DFT results

clean (110) facet of W, reaction Hf(MeCp)2Me2 → C14H19Hf* + H* (by C-H scission; Hf(MeCp)2Me2 = dimethylbis(methylcyclopentadienyl)hafnium) at a full inhibitor layer of acetic acid (bound by AcOH → C2H3O2* + ½ H2; 7.4 per nm²), less one molecule per cell,, A = 1.48 nm² per cell by rev-vdW-DF2//r2SCAN+rVV10 (remark: not checked against measurements) => apparent barrier (transition state vs. separated reactants) 2.36 eV, ΔE_TS, inhibited minus uninhibited surface, each at its best site 4.43 eV
bare amorphous Al2O3, reaction HfCl4 → HfCl3* + Cl* at a full inhibitor layer of aniline (bound by aniline → C6H6N* + H*; 2.7 per nm²), less one molecule per cell,, 1.11 nm² cell by HSE06-D3(BJ)//r2SCAN+rVV10 (remark: not checked against measurements; one patch of a glass that a learned potential made) => apparent barrier (transition state vs. separated reactants) -1.11 eV, activation barrier from the adsorbed state 1.00 eV, ΔE_TS, inhibited minus uninhibited surface, each at its best site 1.68 eV, ΔE, separated reactants → adsorbed products -2.11 eV
hydroxylated hexagonal La2O3(0001) slab with a surface OH concentration of 10.0 nm⁻², reaction [C6H5N]H* + Hf(NMe2)4 → [C6H5N]Hf(NMe2)3* + HNMe2 (Hf(NMe2)4 = tetrakis(dimethylamido)hafnium) at a full inhibitor layer of aniline (bound by aniline + OH* → C6H6N* + H2O; 3.3 per nm²), A = 1.20 nm² per cell by HSE06-D3(BJ)//r2SCAN+rVV10 (remark: not checked against measurements; a higher saddle may lie on the way; an unconfirmed saddle; other bonds change too; the slab has a lower form; the surface has many forms, and lower ones may exist; the true top may be higher) => apparent barrier (transition state vs. separated reactants) 0.90 eV, activation barrier from the adsorbed state 1.75 eV
clean (0001) facet of Ru, reaction [C8H17S]* + HfCl4 → Cl* + [C8H17S]HfCl3 at a full inhibitor layer of 1-octanethiol (bound by OctSH → C8H17S* + ½ H2; 5.7 per nm²), less one molecule per cell,, A = 1.57 nm² per cell by rev-vdW-DF2//r2SCAN+rVV10 (remark: not checked against measurements; from a constrained structure, not a true saddle; the products lie above the transition state; the reference layer relaxed to a lower form; the top may be a constrained point on the way into the layer) => apparent barrier (transition state vs. separated reactants) 0.80 eV
clean TiN(100) surface, reaction [C6H6N]* + AlHMe2 → Me* + [C6H6N]AlHMe* (AlHMe2 = hydridodimethylaluminium) at a full inhibitor layer of aniline (bound by aniline → C6H6N* + ½ H2; 4.5 per nm²), less one molecule per cell,, A = 1.78 nm² per cell by rev-vdW-DF2//r2SCAN+rVV10 (remark: not checked against measurements; a lower path may exist; its electronic state is in doubt; the top may be a constrained point on the way into the layer; the top of the way in, as none of the reaction's own was located) => apparent barrier (transition state vs. separated reactants) -0.19 eV
amorphous HfO2 bearing 6.7 fluorine atoms per square nanometer, reaction [C6H6N]H* + Ru(EtCp)2 → [C6H6N]Ru(EtCp)* + EtCpH (Ru(EtCp)2 = bis(ethylcyclopentadienyl)ruthenium) at a full inhibitor layer of aniline (bound by aniline → aniline*; 3.3 per nm²), less one molecule per cell,, A = 1.19 nm² per cell by optB88-vdW//r2SCAN+rVV10 (remark: not checked against measurements; an unconfirmed saddle; one patch of a glass that a learned potential made; other bonds change too; the slab has a lower form) => apparent barrier (transition state vs. separated reactants) 1.67 eV, activation barrier from the adsorbed state 3.03 eV
clean (0001) facet of Co, reaction Ru(EtCp)2 → Ru(EtCp)* + EtCp* (Ru(EtCp)2 = bis(ethylcyclopentadienyl)ruthenium) at a full inhibitor layer of butylphosphonic acid (bound by BuPO3H2 → PC4H10O3* + ½ H2; 5.4 per nm²), less one molecule per cell,, A = 1.47 nm² per cell by optB88-vdW//r2SCAN+rVV10 (remark: not checked against measurements; a surface atom is drawn up, over an unknown barrier; from a constrained structure, not a true saddle) => apparent barrier (transition state vs. separated reactants) 4.44 eV, activation barrier from the adsorbed state 5.41 eV, ΔE_TS, inhibited minus uninhibited surface, each at its best site 4.89 eV
hydroxylated wurtzite ZnO(0001) (5.6 bridging OH/nm²), reaction Hf(NMe2)4 → Hf(NMe2)3* + NMe2* (Hf(NMe2)4 = tetrakis(dimethylamido)hafnium) at a full inhibitor layer of (dimethylamino)trimethylsilane (bound by SiMe3(NMe2) + H* → SiC3H9* + C2H7N; 2.8 per nm²), less one molecule per cell,, A = 1.44 nm² per cell by HSE06-D3(BJ)//r2SCAN+rVV10 (remark: not checked against measurements; a lower path may exist; a surface atom is drawn up, over an unknown barrier; from a constrained structure, not a true saddle; the polar slab has an unscreened field; the top may be a constrained point on the way into the layer) => apparent barrier (transition state vs. separated reactants) -0.24 eV, ΔE_TS, inhibited minus uninhibited surface, each at its best site 2.83 eV
clean (110) facet of Mo, reaction [C8H18O3P]* + Mo(CO)6 → [C8H18O3P]Mo(CO)5* + CO at a full inhibitor layer of octylphosphonic acid (bound by OctPO3H2 → PC8H18O3* + ½ H2; 5.9 per nm²), A = 1.54 nm² per cell by optB88-vdW//r2SCAN+rVV10 (remark: not checked against measurements; from a constrained structure, not a true saddle) => apparent barrier (transition state vs. separated reactants) 11.79 eV, activation barrier from the adsorbed state 12.28 eV
amorphous MoO3 with 4.1 OH per nm² (a model of molybdenum's native oxide), reaction O-H* + HfCl4 → O-HfCl3* + HCl at a full inhibitor layer of pyridine (bound by pyridine → C5H4N* + H*; 2.0 per nm²), 1.46 nm² cell by HSE06-D3(BJ)//r2SCAN+rVV10 (remark: not checked against measurements; from a constrained structure, not a true saddle; its electronic state is in doubt; one patch of a glass that a learned potential made) => apparent barrier (transition state vs. separated reactants) -1.01 eV, activation barrier from the adsorbed state 1.20 eV, ΔE_TS, inhibited minus uninhibited surface, each at its best site -0.50 eV
clean (100) facet of Cu, reaction Ru(EtCp)2 → C14H17Ru* + H* (by C-H scission; Ru(EtCp)2 = bis(ethylcyclopentadienyl)ruthenium), A = 1.01 nm² per cell by r2SCAN+rVV10 (remark: this method missed its lab check on barriers) => apparent barrier (transition state vs. separated reactants) -0.12 eV
bare Rh(111), reaction Hf(NMe2)4 → C8H23HfN4* + H* (by C-H scission; Hf(NMe2)4 = tetrakis(dimethylamido)hafnium) at a full inhibitor layer of aniline (bound by aniline → C6H6N* + ½ H2; 3.0 per nm²), less one molecule per cell,, 0.99 nm² cell by r2SCAN+rVV10 (remark: not checked against measurements; r2SCAN+rVV10's magnetism here may be an artefact) => apparent barrier (transition state vs. separated reactants) -1.14 eV, activation barrier from the adsorbed state 0.30 eV, ΔE_TS, inhibited minus uninhibited surface, each at its best site 2.49 eV, ΔE, separated reactants → adsorbed products -1.77 eV
a-SiO2 (4.1 OH/nm²), reaction [C6H5O]* + Ru(EtCp)2 → EtCp* + [C6H5O]Ru(EtCp) (Ru(EtCp)2 = bis(ethylcyclopentadienyl)ruthenium) at a full inhibitor layer of phenol (bound by phenol + OH* → C6H5O* + H2O; 4.1 per nm²), less one molecule per cell,, A = 1.45 nm² per cell by r2SCAN+rVV10 (remark: not checked against measurements; from a constrained structure, not a true saddle; one patch of a glass that a learned potential made; the slab has a lower form) => apparent barrier (transition state vs. separated reactants) 3.69 eV, activation barrier from the adsorbed state 4.60 eV
amorphous Ta2O5 with 4.7 OH per nm², reaction O-[C5H13O2Si]* + MoCl5 → O-MoCl4* + [C5H13O2Si]Cl at a full inhibitor layer of trimethoxy(propyl)silane (bound by Si(nPr)(OMe)3 + H* → SiC5H13O2* + CH4O; 1.6 per nm²), 1.27 nm² cell by r2SCAN+rVV10 (remark: not checked against measurements; an unconfirmed saddle; one patch of a glass that a learned potential made; the slab has a lower form) => apparent barrier (transition state vs. separated reactants) 0.51 eV, activation barrier from the adsorbed state 1.69 eV
bare C54-phase TiSi2(001), reaction Hf(NMe2)4 → C8H23HfN4* + H* (by C-H scission; Hf(NMe2)4 = tetrakis(dimethylamido)hafnium) at a full inhibitor layer of ethanol (bound by EtOH → C2H5O* + H*; 5.1 per nm²), less one molecule per cell,, A = 1.57 nm² per cell by optB88-vdW//r2SCAN+rVV10 (remark: not checked against measurements; a lower path may exist; the inhibitors move aside, over an unknown barrier; the slab has a lower form) => apparent barrier (transition state vs. separated reactants) 0.77 eV, activation barrier from the adsorbed state 1.82 eV, ΔE_TS, inhibited minus uninhibited surface, each at its best site 3.08 eV